Relaxed structures from a DFT study of the step O-H* + MoF6 → O-MoF5* + HF on hydroxylated monoclinic HfO2(-111), with 2.3 terminal OH and 2.3 bridging OH per nm²

They can include metastable forms, forms that only their symmetry keeps from distorting, and reference structures, such as a clean host or a free molecule. Many lattices were held, and may come from another functional. Learned potentials proposed many of the starting structures, and made any amorphous part.

A slab (5 F, 11 H, 36 Hf, 1 Mo and 78 O atoms), relaxed in r2SCAN+rVV10 with the first 45 atoms held:
131
Lattice="11.8704 0 0 -4.9449 11.0328 0 0 0 23" pbc="T T F"
H 5.751 0.775 4.754
H 0.148 4.439 4.75
H 6.411 8.122 4.751
O 6.536 0.742 5.306
O 0.933 4.409 5.303
O 7.196 8.091 5.304
H 7.313 2.317 5.539
H 1.708 5.995 5.537
H -3.897 9.674 5.537
O 7.827 3.063 5.944
O 2.221 6.74 5.943
O -3.384 10.418 5.944
O 10.59 0.437 6.467
O 4.985 4.115 6.467
O -0.62 7.793 6.467
O 4.18 0.523 6.641
O -1.425 4.201 6.641
O 4.84 7.878 6.641
Hf 9.5 2.307 7.013
Hf 3.895 5.984 7.013
Hf -1.71 9.662 7.013
O 1.743 1.992 7.059
O 8.008 5.67 7.058
O 2.403 9.348 7.057
Hf 6.26 0.164 7.235
Hf 3.756 2.563 7.218
Hf 0.655 3.841 7.234
Hf -1.849 6.241 7.217
Hf 6.92 7.519 7.234
Hf 4.416 9.918 7.217
O 8.253 0.694 7.278
O 2.648 4.372 7.278
O -2.957 8.05 7.277
Hf 0.508 0.409 7.537
Hf 6.774 4.087 7.537
Hf 1.168 7.764 7.537
O 5.817 2.116 7.938
O 0.213 5.793 7.937
O 6.478 9.47 7.937
O -0.556 2.245 8.128
O 5.71 5.923 8.128
O 0.104 9.6 8.128
O 8.502 3.201 8.478
O 2.897 6.879 8.478
O -2.708 10.556 8.478
O 3.704 2.787 9.182
O -1.893 6.465 9.189
O 4.367 10.136 9.177
O 6.614 0.152 9.517
O 1.01 3.857 9.544
O 7.287 7.497 9.548
O 0.202 0.308 9.693
O 6.469 3.981 9.691
O 0.87 7.648 9.697
Hf 5.493 1.979 10.036
Hf 6.161 9.336 10.037
Hf -0.13 5.671 10.065
O 4.218 0.417 10.318
Hf -0.27 2.309 10.318
O -1.396 4.086 10.304
Hf 5.999 5.963 10.294
O 4.881 7.77 10.321
Hf 0.394 9.639 10.287
O 4.008 5.37 10.437
O 9.645 1.683 10.478
Hf 8.515 3.489 10.513
Hf 2.912 7.187 10.491
O -1.57 9.028 10.462
Hf -2.7 10.854 10.489
Hf 8.358 0.12 10.721
Hf 2.755 3.797 10.725
Hf -2.824 7.454 10.76
O 1.76 1.818 11.062
O 8.038 5.466 11.107
O 2.436 9.162 11.08
O 7.23 1.942 11.236
O -3.965 9.309 11.239
O 1.624 5.627 11.32
O 4.531 2.997 11.59
O 5.182 10.325 11.576
O -1.066 6.568 11.662
O 5.987 6.245 12.318
O 0.415 9.986 12.293
O -0.199 2.762 12.368
O 3.257 7.236 12.646
O -2.385 10.928 12.625
O 8.802 3.475 12.684
O -3.186 7.38 12.84
O 3.093 11.025 12.819
O 2.425 3.69 12.85
Hf 1.505 1.693 13.202
Hf 7.751 5.362 13.229
Hf 2.129 9.068 13.225
O 0.875 7.463 13.436
O 5.605 1.424 13.471
Hf 7.587 1.934 13.547
Hf 2.092 5.668 13.468
O 6.25 8.759 13.488
Hf -3.633 9.327 13.504
Hf 5.14 10.562 13.535
O 0.22 0.096 13.566
Hf 4.508 3.223 13.552
O 6.507 3.792 13.74
Hf -1.145 7.046 13.682
Hf 5.037 7.175 13.81
Hf -0.589 10.876 13.764
Hf -1.293 3.403 13.954
O 4.04 5.248 14.106
O -2.27 5.335 14.078
O -1.566 9.023 14.076
O 9.667 1.554 14.153
O 3.278 1.675 14.303
O 3.919 9.022 14.307
O 0.237 5.09 14.398
O 0.455 2.425 14.794
O 6.724 6.403 14.828
O 1.07 10.06 14.811
H 7.234 7.158 15.231
H 1.591 10.778 15.258
O -3.883 8.737 15.434
O 7.301 1.342 15.464
F 2.046 6.201 15.484
H 0.76 2.578 15.695
F -0.837 6.993 15.739
F -1.227 3.901 15.976
H -3.111 8.677 16.005
H 8.042 1.355 16.076
Mo 0.317 5.351 16.408
O 1.273 4.044 16.824
F 1.047 6.623 17.524
F -0.935 5.345 17.76

A slab (5 F, 11 H, 36 Hf, 1 Mo and 78 O atoms), relaxed in rev-vdW-DF2 with the first 45 atoms held:
131
Lattice="11.8704 0 0 -4.9449 11.0328 0 0 0 23" pbc="T T F"
H 5.751 0.775 4.754
H 0.148 4.439 4.75
H 6.411 8.122 4.751
O 6.536 0.742 5.306
O 0.933 4.409 5.303
O 7.196 8.091 5.304
H 7.313 2.317 5.539
H 1.708 5.995 5.537
H -3.897 9.674 5.537
O 7.827 3.063 5.944
O 2.221 6.74 5.943
O -3.384 10.418 5.944
O 10.59 0.437 6.467
O 4.985 4.115 6.467
O -0.62 7.793 6.467
O 4.18 0.523 6.641
O -1.425 4.201 6.641
O 4.84 7.878 6.641
Hf 9.5 2.307 7.013
Hf 3.895 5.984 7.013
Hf -1.71 9.662 7.013
O 1.743 1.992 7.059
O 8.008 5.67 7.058
O 2.403 9.348 7.057
Hf 6.26 0.164 7.235
Hf 3.756 2.563 7.218
Hf 0.655 3.841 7.234
Hf -1.849 6.241 7.217
Hf 6.92 7.519 7.234
Hf 4.416 9.918 7.217
O 8.253 0.694 7.278
O 2.648 4.372 7.278
O -2.957 8.05 7.277
Hf 0.508 0.409 7.537
Hf 6.774 4.087 7.537
Hf 1.168 7.764 7.537
O 5.817 2.116 7.938
O 0.213 5.793 7.937
O 6.478 9.47 7.937
O -0.556 2.245 8.128
O 5.71 5.923 8.128
O 0.104 9.6 8.128
O 8.502 3.201 8.478
O 2.897 6.879 8.478
O -2.708 10.556 8.478
O 3.699 2.786 9.195
O -1.898 6.463 9.203
O 4.362 10.135 9.19
O 6.618 0.153 9.53
O 1.012 3.858 9.558
O 7.29 7.498 9.562
O 0.201 0.305 9.708
O 6.469 3.976 9.706
O 0.869 7.643 9.713
Hf 5.494 1.978 10.049
Hf -0.132 5.671 10.082
Hf 6.161 9.334 10.051
O 4.215 0.415 10.337
Hf -0.267 2.309 10.342
O -1.4 4.084 10.326
Hf 6.001 5.962 10.317
O 4.877 7.768 10.341
Hf 0.397 9.64 10.309
O 9.645 1.677 10.494
Hf 8.509 3.481 10.533
O 4.007 5.364 10.451
Hf 2.907 7.179 10.509
O -1.57 9.022 10.478
Hf -2.705 10.846 10.507
Hf 8.356 0.114 10.751
Hf 2.754 3.791 10.756
Hf -2.825 7.448 10.793
O 1.759 1.813 11.093
O 8.034 5.461 11.138
O 2.434 9.159 11.11
O 7.224 1.934 11.272
O -3.97 9.302 11.275
O 1.62 5.62 11.357
O 4.535 2.992 11.625
O 5.186 10.319 11.611
O -1.065 6.56 11.698
O 0.407 9.978 12.329
O -0.206 2.755 12.408
O 5.976 6.233 12.355
O 8.805 3.466 12.72
O 3.258 7.23 12.681
O -2.381 10.919 12.659
O 2.422 3.68 12.893
O -3.189 7.37 12.885
O 3.093 11.018 12.863
Hf 1.504 1.683 13.246
Hf 7.747 5.351 13.272
Hf 2.128 9.059 13.269
O 5.606 1.412 13.514
Hf 2.088 5.661 13.517
O 0.87 7.455 13.48
O 6.25 8.747 13.529
O 0.217 0.09 13.618
Hf 7.59 1.928 13.605
Hf 4.505 3.21 13.599
Hf -3.632 9.32 13.557
Hf 5.137 10.55 13.582
Hf -1.149 7.029 13.734
O 6.505 3.783 13.804
Hf -0.59 10.863 13.822
Hf 5.033 7.161 13.87
Hf -1.288 3.394 14.016
O -2.276 5.321 14.14
O -1.57 9.01 14.142
O 9.665 1.545 14.222
O 4.034 5.238 14.17
O 3.275 1.663 14.368
O 3.916 9.009 14.372
O 0.237 5.086 14.462
O 0.461 2.412 14.857
O 6.726 6.393 14.889
O 1.073 10.047 14.871
H 7.241 7.163 15.295
H 1.599 10.781 15.321
O 7.29 1.317 15.529
F 2.049 6.219 15.548
O -3.898 8.722 15.498
H 0.806 2.616 15.746
F -0.85 6.985 15.818
F -1.232 3.906 16.058
H -3.124 8.668 16.085
H 8.033 1.328 16.156
Mo 0.323 5.358 16.493
O 1.292 4.033 16.884
F 1.069 6.632 17.615
F -0.915 5.331 17.873

A slab (5 F, 11 H, 36 Hf, 1 Mo and 78 O atoms), relaxed in PBEsol with the first 45 atoms held:
131
Lattice="11.8704 0 0 -4.9449 11.0328 0 0 0 23" pbc="T T F"
H 5.751 0.775 4.754
H 0.148 4.439 4.75
H 6.411 8.122 4.751
O 6.536 0.742 5.306
O 0.933 4.409 5.303
O 7.196 8.091 5.304
H 7.313 2.317 5.539
H 1.708 5.995 5.537
H -3.897 9.674 5.537
O 7.827 3.063 5.944
O 2.221 6.74 5.943
O -3.384 10.418 5.944
O 10.59 0.437 6.467
O 4.985 4.115 6.467
O -0.62 7.793 6.467
O 4.18 0.523 6.641
O -1.425 4.201 6.641
O 4.84 7.878 6.641
Hf 9.5 2.307 7.013
Hf 3.895 5.984 7.013
Hf -1.71 9.662 7.013
O 1.743 1.992 7.059
O 8.008 5.67 7.058
O 2.403 9.348 7.057
Hf 6.26 0.164 7.235
Hf 3.756 2.563 7.218
Hf 0.655 3.841 7.234
Hf -1.849 6.241 7.217
Hf 6.92 7.519 7.234
Hf 4.416 9.918 7.217
O 8.253 0.694 7.278
O 2.648 4.372 7.278
O -2.957 8.05 7.277
Hf 0.508 0.409 7.537
Hf 6.774 4.087 7.537
Hf 1.168 7.764 7.537
O 5.817 2.116 7.938
O 0.213 5.793 7.937
O 6.478 9.47 7.937
O -0.556 2.245 8.128
O 5.71 5.923 8.128
O 0.104 9.6 8.128
O 8.502 3.201 8.478
O 2.897 6.879 8.478
O -2.708 10.556 8.478
O 3.703 2.79 9.183
O -1.893 6.463 9.19
O 4.367 10.136 9.177
O 6.613 0.156 9.518
O 1.008 3.858 9.547
O 7.287 7.501 9.549
O 0.205 0.308 9.692
O 6.472 3.98 9.689
O 0.872 7.648 9.694
Hf 5.491 1.976 10.03
Hf 6.161 9.331 10.033
Hf -0.131 5.669 10.062
O 4.215 0.416 10.314
Hf -0.267 2.311 10.32
O -1.398 4.086 10.31
Hf 6.002 5.965 10.292
O 4.877 7.769 10.318
Hf 0.397 9.642 10.286
O 4.009 5.371 10.441
O 9.644 1.685 10.478
Hf 8.511 3.489 10.516
Hf 2.907 7.185 10.495
O -1.57 9.031 10.462
Hf -2.704 10.853 10.492
Hf 8.359 0.123 10.722
Hf 2.754 3.802 10.732
Hf -2.821 7.457 10.764
O 1.758 1.818 11.068
O 8.032 5.466 11.11
O 2.43 9.163 11.083
O 7.227 1.94 11.243
O -3.966 9.307 11.246
O 1.624 5.626 11.323
O 4.53 2.996 11.588
O 5.186 10.326 11.573
O -1.06 6.576 11.66
O 5.984 6.251 12.315
O 0.407 9.987 12.293
O -0.206 2.748 12.37
O -2.39 10.922 12.631
O 8.798 3.474 12.685
O 3.25 7.236 12.652
O -3.182 7.379 12.837
O 3.096 11.025 12.813
O 2.423 3.69 12.854
Hf 1.501 1.687 13.209
Hf 7.742 5.363 13.234
Hf 2.123 9.071 13.231
O 5.602 1.427 13.475
Hf 7.586 1.934 13.536
Hf 4.503 3.218 13.548
Hf 2.096 5.669 13.476
O 0.874 7.461 13.454
O 6.252 8.765 13.493
Hf -3.631 9.325 13.501
Hf 5.136 10.558 13.532
O 0.22 0.092 13.592
Hf -1.149 7.041 13.684
O 6.505 3.787 13.754
Hf 5.042 7.173 13.813
Hf -0.585 10.872 13.773
Hf -1.295 3.397 13.957
O 4.041 5.249 14.108
O -2.269 5.332 14.066
O -1.572 9.02 14.097
O 9.655 1.555 14.165
O 3.278 1.676 14.301
O 3.922 9.025 14.302
O 0.232 5.089 14.405
O 0.447 2.421 14.801
O 6.73 6.42 14.817
O 1.08 10.083 14.803
H 7.258 7.224 15.195
H 1.617 10.86 15.214
O 7.288 1.247 15.438
O 7.977 8.637 15.414
F 2.046 6.167 15.504
H 0.803 2.698 15.672
F -0.852 6.975 15.753
H 8.053 1.22 16.037
F -1.247 3.915 15.978
H -3.105 8.553 15.978
Mo 0.306 5.341 16.413
O 1.241 3.999 16.81
F 1.056 6.592 17.54
F -0.934 5.332 17.777
